DFT results

Formula & System & Functional & Remark & min(a$_{pc}$, b$_{pc}$, c$_{pc}$) [Å] & Pseudocubic lattice parameter b$_{pc}$, with a$_{pc}$ ≤ b$_{pc}$ ≤ c$_{pc}$ [Å] & Pseudocubic long-axis length [Å] \\
\hline
Zn/Mo co-doped tetragonal ZrO$_{2}$ (P42/nmc) with 6.25% Zn and 6.25% Mo on the cation sites & unstressed, disorder represented by a single Zr$_{28}$Zn$_{2}$Mo$_{2}$O$_{64}$ quasirandom cell & r2SCAN+rVV10 & not checked against measurements; the tetragonal cell is distorted, and is tetragonal only on average & 5.077 & 5.096 & 5.213 \\
antipolar orthorhombic (Pbca) HfO2 with Al on 12.5% of the cation sites, Si on 6.25% of the cation sites and compensating vacancies on 3.12% of the O sites & stress-free, one quasi-random Hf26Al4Si2O62 cell & r²SCAN & not checked against measurements & 4.955 & 5.026 & 5.156 \\